Calculated properties

Compound	Case	Theory	Bader charge of C (ground state) [e]	Bader charge of C (with the core hole, counting its charge) [e]
gaseous trimethylaluminium dimer (Al2Me6)	C atom (bonded to 3 H and Al; one of 4 alike), single molecule in vacuum	r²SCAN on r²SCAN+rVV10 geometries	-0.63	-1.33